[B2GP-PLYP-D3(BJ)//ωB97X-D3(BJ)] gas-phase dissociative ionization e⁻ + CoCl2(PMe3) → CoCl2⁺ + PMe3 + 2 e⁻ (remark: not checked against measurements): thermochemical threshold Eth(0 K) = 11.99 eV
[CCSD(T)//ωB97X-D3(BJ)] dissociative electron ionisation of an isolated TiO molecule (products: Ti, O⁺, 2 e⁻) (remark: not checked against measurements; some of this molecule's thresholds have a large triples correction; a ground state's spin is unsure): thermochemical threshold Eth(0 K) = 20.32 eV
[ωB97M-V//ωB97X-D3(BJ)] gas-phase dissociative ionization e⁻ + MeCH=NH → CH3CHN⁺ (rearranged) + H + 2 e⁻, parent molecule: ethanimine: thermochemical threshold Eth(0 K) = 10.20 eV
[B2GP-PLYP-D3(BJ)//ωB97X-D3(BJ)] gas-phase dissociative ionization e⁻ + MoCp(CO)3 → Mo(CO)3 + Cp⁺ + 2 e⁻ (remark: not checked against measurements): thermochemical threshold Eth(0 K) = 12.23 eV